Simulation summary

With r2SCAN ΔSCF on r2SCAN+rVV10 geometries, we obtain for a Si atom (bonded to 3 Cl and Si, and to O of the surface) of intact adsorbed Si2Cl6 on β-Si3N4(0001) with 6.0 OH and 6.0 NH per nm² (coverage 0.67 per nm²) (remark: its lab check passed, but had no case like this; the surface is metastable, as it has a lower form; partly dissociated, with a bond stretched by over 18%; a bond of the surface opens) a Si 2p3/2 BE (vs. E_vac of the adsorbate-free surface, one-point calibration to experiment) of 108.19 eV, a Si 2p3/2 core-level shift with respect to the substrate line of 1.10 eV, a Si 2p3/2 core-level shift excluding final-state screening, relative to the same line of the substrate of 1.12 eV and a final-state term of ΔE_B(Si 2p3/2) relative to the substrate peak of -0.02 eV.

Calculations on an unsupported orthorhombic GeO2(110) film (α-PbO2 type, Pbcn, 4 cation layers) (top and bottom surfaces each with 3 H2O added per 33 Å², Miller indices of the 4.3 × 5.3 × 4.8 Å cell) with one-shot HSE06 on r2SCAN+rVV10 orbitals and geometries (remark: not checked against measurements) yield an energy with respect to bulk rutile (P42/mnm) and gas-phase H2O at 0 K of -23.9 meV per cation and a ΔE_bulk of the parent crystal vs. rutile (P42/mnm) of 115 meV per cation.

Calculations on HCOOH* → HCOO* + H* on Mo(110) already carrying 4.5 × 10¹⁴ N(CH3)2/cm² (1.12 nm² of surface per periodic cell) with RPBE//rev-vdW-DF2 (remark: the barrier may be too high, as the path starts above the reactants' lowest state; the layer rearranges into a higher form than its reference, and a lower one may exist) yield a ΔE_a,app (covered − clean), with gas-phase reference states of 0.68 eV.

With HSE, we obtain for sulfur at a substitutional site complexed with sulfur at a substitutional site in diamond cubic silicon (Fd-3m, cubic) (charge +1, spin 1/2, about D3d symmetry, nucleus: Si with 1 S at 2.30 Å and 3 Si at 2.33 to 2.36 Å, with the most spin, mean of 6 alike) (remark: probably depends on the cell's size; sensitive to the k-mesh) a net unpaired spin inside the atomic Voronoi polyhedron of 0.050 electrons, a N_s↑ − N_s↓ in the atom's PAW sphere of 0.002 electrons, a p-orbital spin population in the atom's PAW sphere of 0.015 electrons and an atomic d spin population ρ_d (PAW sphere) of 0.001 electrons.

Calculations on a zinc-on-aluminum substitution complexed with hydrogen at an interstitial site in 2H-aluminum nitride (charge +1, spin 1/2, about Cs symmetry, nucleus: Al with 4 N at 1.87 to 1.90 Å, 1.9 Å from the atom with the most spin, mean of 2 alike) with PBEsol on HSE06 geometries yield a ²⁷Al nuclear quadrupole coupling constant (NQCC) of 2.29 MHz and a net unpaired spin inside the atomic Voronoi polyhedron of 0.001 electrons.

Calculations on O on S's site at the intrinsic stacking fault on (111) in ZnS (F-43m) (charge 0) with r²SCAN (remark: not checked against measurements) yield a segregation energy at the site closest to the fault plane (negative = bound) of 0.002 eV, a ΔE_seg (most favorable site near the fault, negative = segregation favored) of -0.005 eV and a Δγ per 1% of sites (dilute random solution estimate) of -0.3 mJ/m².

Calculations on the reaction Sb(CH3)3(g) → Sb(CH3)2* + CH3* (dissociative adsorption; Sb(CH3)2 goes to the Sb atom and CH3 to the In atom) at two bonded surface atoms (bare In and bare Sb) on clean (110)-oriented InSb surface (cell cross-section 1.80 nm² parallel to the surface) with r2SCAN+rVV10 yield a Bader charge on the reacting In atom in the transition state of 0.58 e and a Bader charge on the reacting C atom in the transition state of -0.35 e.

With r²SCAN, we obtain for InGaZnO4 (R3m) with Re on 11.1% of the Zn sites (1.4×10²¹ cm⁻³) (crystal with Ga and Zn in separate layers, periodic array of neutral dopants, at the undoped r2SCAN lattice, lowest competing form, site symmetry m) (remark: not checked against measurements) an energy relative to the favoured configuration with site symmetry 1 of 0.13 eV, a mean Re nearest-neighbour bond length of 2.092 Å, a minimum nearest-neighbor bond length d_min of Re of 2.005 Å, a longest bond distance from Re to its first coordination shell of 2.154 Å, a displacement of the Re atom from its ideal lattice site of 0.23 Å and a total magnetic moment per dopant of 3.98 μ_B.

Calculations on one impact of a neutral 25 eV Ar atom on (0001) face of ruthenium, initially clean, with 15.9 O per nm² added (θ_i = 0°, b = 0.79 Å from O at +1.2 Å and 0.77 Å from Ru at 0 Å relative to the top, T_slab = 0 K, at max force on the projectile) with PBEsol on r2SCAN geometries (remark: not checked against measurements; one trajectory, not a mean) yield a potential energy change ΔE_pot from the resting slab and far-off projectile of 16.48 eV.

Calculations on the reaction Si-N + HCl → Si-Cl + H-N of one molecule with one Si-N bond in Hf2Si2O5N2 in the amorphous state (pre-reaction complex at a typical Si–N bond (1.72 Å), Si coordinated by 2 O and 2 N, leaving N coordinated by 3 Si, angles to the bond 109° and 128°) with r2SCAN+rVV10 (remark: a learned potential made the glass; other bonds change too) yield a net Bader charge of the silicon atom under attack of 3.14 e, a Bader charge of the leaving nitrogen of -2.30 e, a Bader charge on the Cl atom of the molecule of -0.35 e and a QTAIM charge of the transferred H atom of 0.31 e.

With r²SCAN, we obtain for a gallium-on-arsenic antisite complexed with a nitrogen-on-arsenic substitution in zinc blende gallium arsenide (F-43m, cubic) (most stable geometry for each charge state) a V_rel (q = -2, E_F = VBM) of -23.4 Å3, a V_rel (q = -2, E_F = CBM) of -58.9 Å3, a lowest (most negative or least positive) strain derivative of the formation energy among defect orientations, (001) biaxial tension, charge state -2, Fermi level at the valence band maximum of 117 meV/%, a largest (most positive) strain derivative of the formation energy among defect orientations, (001) biaxial tension, charge state -2, Fermi level at the valence band maximum of 130 meV/%, a lowest slope of formation energy vs. tensile strain among defect orientations, uniaxial stress along [110], charge -2, Fermi level at the valence band maximum of 51 meV/% and a max. dE_f/dε over orientations (uniaxial stress ∥ [110], tensile ε > 0, q = -2, E_F = E_VBM) of 69 meV/%.

With r2SCAN+rVV10, we obtain for a surface Ga atom (bonded to 3 N, and to Cl of the adsorbate; level with the adsorbate-free surface's top heavy atom) beside reacted AlCl3 (split into AlCl2 (on Ga and N) and Cl (on Ga)) on clean GaN(10-10) (surface coverage 1.01 nm⁻²) (remark: other products may be lower) a shortest Ga–N bond of 1.93 Å, a max. Ga-N bond distance of 1.96 Å and a bond length between surface Ga and adsorbate Cl of 2.22 Å.

Calculations on an O vacancy near the a-Al2O3/monolayer-WSe2 interface (3.2 Å into the amorphous Al2O3 from interface 1, total charge +1, reaction: H in the O vacancy → the vacancy + H on a nearby anion) with r2SCAN+rVV10 + harmonic transition-state theory (remark: one path at one site in one model; an end point may not be fully relaxed; may include a change elsewhere in the stack; a higher saddle may be missing; only H's modes are counted; no tunnelling; not checked against measurements) yield a forward kinetic isotope effect, k_H/k_D, at 125 °C of 0.7, a forward kinetic isotope effect, k_H/k_D, at 400 °C of 0.9, a reverse H/D kinetic isotope effect at 125 °C of 1.7 and a reverse H/D kinetic isotope effect at 400 °C of 1.5.

Calculations on the reaction Pt(CH3)2(Cp)* → Pt(CH3)2* + (Cp)* on Pt(111) with rev-vdW-DF2 (remark: this method puts whole depositions too far uphill; an adsorbate's ring lies on the surface, and has nearly left its metal) yield an energy change of the surface reaction, each species adsorbed on its own of -0.40 eV.

Calculations on gaseous AsEt3 (name: triethylarsine) with binary-encounter-Bethe (BEB) theory on Hartree-Fock orbitals with an ωB97M-V threshold (remark: this method missed its lab check) yield a maximum total electron-impact ionization cross section of 20.7 Å².

Calculations on Hf-site Ga near the a-HfO2/a-InGaZn4O7 interface (at a depth of 3.8 Å in amorphous HfO2 from interface 1, 7-fold coordinated by O) with HISS (remark: one site in one model; a metastable level in HSE06; includes a wider rearrangement of the stack; involves a charge at which the stack's own anions bond to each other; not converged with the cell's size; its depth differs with its charge; the same calculation in HSE06 missed its lab check) yield a +1/0 CTL referenced to the VBM of amorphous InGaZn4O7 of 2.63 eV.

With ωB97X-V, we obtain for the product complex of the vapor-phase ligand redistribution RuHF4 + SiH4 → RuH2F3 + SiH3F (multiplicity = 4) a separation of the silicon and fluorine atoms between which the reaction forms a bond of 1.66 Å and a Si–F Mayer BO (bond made in the reaction) of 0.82.

With r2SCAN molecular dynamics, we obtain for one impact of a neutral 5 eV O atom on clean TiN(100) surface (incident along the normal, aimed at a point 0.1 Å from the highest Ti atom, on a line that passes 0.10 Å from Ti 0.2 Å below the top and 0.10 Å from N 2.2 Å below the top, slab at 0 K) (remark: not checked against measurements; one trajectory, not a mean) an exit angle of the scattered O from the surface normal of 9 ° and a change in flight direction of the O projectile on reflection of 171 °.

With optB86b-vdW on r2SCAN geometries, we obtain for vacancy-mediated tin diffusion in trigonal Al3Ni2 (P-3m1, trigonal) (Al-site substitutional–vacancy pair, vacancy also on the Al site) (remark: the same calculation in r2SCAN missed its lab check; an upper bound) a diffusion activation energy at constant vacancy concentration of 0.52 eV.

Calculations on an iridium-on-silicon substitution in zinc blende Si0.5Ge0.5 (F-43m, cubic) (an ordered alloy, charge 0, spin 1/2, about C3v symmetry, nucleus: Ge with 4 Si at 2.40 to 2.41 Å, 6.13 Å from the atom with the most spin, mean of 3 alike) with r2SCAN on HSE06 geometries yield a net unpaired spin inside the atomic Voronoi polyhedron of 0.017 electrons.

With HSE06-D3(BJ)//r2SCAN+rVV10, we obtain for the etch step *Ta + *OH + HI(g) → *Ta-I + H2O(g) (HI turning OH into H2O) on amorphous Ta2O5 with 4.7 OH per nm² (at a site with one Ta that starts bonded to O at 1.86, O at 1.90, O at 1.93, O at 1.97, O at 2.16 and O at 2.17 Å, 1.27 nm² cell) (remark: not checked against measurements; a better way to the gas may need less; one patch of a glass that a learned potential made; the surface is metastable, as it has a lower form) a desorption energy E_des of the volatile product of 0.14 eV.

Calculations on the band of the skeletal bend at CH bonded to two C and Ir (mixed with the skeletal bend at Ir bonded to two C and 9 Ir; bend of CH bonded to two C and Ir; the highest in wavenumber of 4 such; 2 modes per cell) at the reacting site after the step RuCp2 → Ru(C5H5)* + C5H5* on Ir(111) with fcc-site O at one-quarter-monolayer coverage in a (2×2) arrangement (cell covering 1.0 square nanometres) with r2SCAN+rVV10 (remark: such values missed their lab check in r2SCAN+rVV10; the product may have lower forms) yield an intensity-weighted centroid of the harmonic frequencies of 784 cm⁻¹.

Calculations on the band of the antisymmetric Hf-O stretch of O bonded to three Hf (mixed with the bend of OH bonded to two Hf; the highest in wavenumber of 3 such; one mode per cell) at the reacting site after the step O-H* + O-HfCl3* → (O)2HfCl2* + HCl (earlier: HfCl4 binds at O-H and loses Cl as HCl; one surface proton had also moved) on hydroxylated (001)-oriented monoclinic HfO2 surface with 7.6 × 10¹⁴ bridging OH/cm² (cell covering 1.1 square nanometres) with r2SCAN+rVV10 (remark: the product may have lower forms) yield a mean length of the bonds involved in the stretch of 1.984 Å, a longitudinal Cartesian force constant between the bonded atoms of 15.1 eV/Å² and a weight of the assigned motion in the band of 56 %.

With PBEsol on r2SCAN+rVV10 geometries, we obtain for perovskite SrTiO3 with 4 Ba for Sr and 4 Hf for Ti in 8 formula units (one quasi-random cell, stress-free, space group Cc, pseudocubic axes a ≤ b ≤ c) (remark: not checked against measurements) an average titanium Born charge along a of 6.02 e, a mean Ti BEC along b of 5.86 e, a mean cc component of the Born effective charge tensor of Ti of 5.86 e, an average hafnium Born charge along a of 6.15 e, a mean Hf BEC along b of 6.16 e and a mean cc component of the Born effective charge tensor of Hf of 6.16 e.

Calculations on the reaction SiHCl3* → SiHCl2* + Cl* on Si-terminated TaSi2(10-12) precovered with 7.9 CH3 per nm² (1.53 nm² cell) with r2SCAN+rVV10//rev-vdW-DF2 (remark: not checked against measurements; the surface itself rearranges; the layer rearranges into a higher form than its reference, and a lower one may exist; an adsorbed state may be short-lived; the layer has a lower arrangement that the search missed) yield an energy change of the surface reaction, each species adsorbed on its own of -0.34 eV.

With HSE, we obtain for a zirconium-on-silicon substitution complexed with fluorine at an interstitial site in quartz (silica) (P3_221, trigonal) (charge 0, spin 1/2, about C1 symmetry, nucleus: F with 1 O at 2.05 Å, 1 Zr at 2.07 Å and 1 Si at 2.34 Å, part of the defect, 2.05 Å from the atom with the most spin) (remark: in a test radical the isotropic part was over 25% off the all-electron value) a ¹⁹F isotropic hfc constant of 296 MHz and an axial component b of the fluorine-19 hyperfine interaction (A∥ = a_iso + 2b) of 438 MHz.

With LC-ωPBE, we obtain for regular Si–O bond near the interface between amorphous SiO2 and amorphous Al2O3 on top of it (0.4 Å into the amorphous Al2O3 from interface 1, total charge 0, reaction: among the atoms of Si-O + a free H atom, a step that breaks Al-O, Al-O and Al-O and forms Al-O and O-H) (remark: one path at one site in one model; not checked against measurements) an initial-state energy relative to the neutral site and a free H atom of 0.04 eV and a final-state energy vs. neutral site plus a gas-phase H atom of 1.19 eV.

Calculations on Nb substituting for one Si atom in the outermost atomic layer of Si-terminated NbSi2(10-12) with r2SCAN+rVV10 on rescaled rev-vdW-DF2 geometries (remark: the same calculation in rev-vdW-DF2 missed its lab check on pure metals) yield a substitution energy E_sub (Nb on the Si site, elemental solid reference states) of 1.89 eV and a segregation energy E_seg with respect to the same type of site at a depth of 4.1 Å (negative if this site is favoured) of 0.02 eV.

With r2SCAN + one-dimensional multiphonon theory with HSE06 coupling, we obtain for a beryllium-on-silicon substitution complexed with a titanium-on-silicon substitution in 4H-silicon carbide (Si(h) and Si(k) sites, total magnetization 2 μ_B (q = 0) and 1 μ_B (q = -1)) (remark: the spin is unsure; the carrier changes its orbital on the way; from an extrapolated curve; near or past the s-wave limit, so it only shows fast capture; such values missed their lab check badly, and real capture can be far faster) a σ_p(T = 300 K) for direct multiphonon capture of a hole at a defect of charge -1 of 5.3e-13 cm².

With rev-vdW-DF2, we obtain for Mo_5/h-La2O3(0001) (bare) (putative global minimum, unreacted with the surface) (remark: the same calculation in r2SCAN+rVV10 missed its lab check; the program warned about an electronic state) an E_(N−1) + E_1 − E_N (adsorbed clusters and isolated adatom) of 3.62 eV.

With ωB97M-V/SMD//B3LYP-D4, we obtain for Si-O bond scission in SiF3-OTi(OH)3 (Ti silicate cluster model) by aqueous F⁻ (extra explicit waters: 3, etchant: 1 M, mechanism: associative) (remark: this method missed its lab check; includes the metal's uptake of water; the metal may hold too few waters; forms with a further bridge, which can be much lower, were left out) an IM3 adduct electronic energy (vs. free reactants) of -118.4 kJ/mol, an electronic energy of the fourth transition structure (breaking of the Si–O bond) measured from the reactants at infinite separation of -78.8 kJ/mol and a product complex (PC) electronic energy relative to infinitely separated reactants of -97.2 kJ/mol.

With RPBE ΔSCF on r2SCAN+rVV10 geometries, we obtain for a C atom (bonded to 3 H and N; C-N 1.46 Å; one of 4 alike) of intact adsorbed Sn(NMe2)4 on bare W(110) (coverage 0.88 per nm²) (remark: its lab check passed, but had no case like this; at best metastable, as a reacted form is lower) an E_B(C 1s) (E_F = 0, calibrated to one experimental line) of 285.18 eV.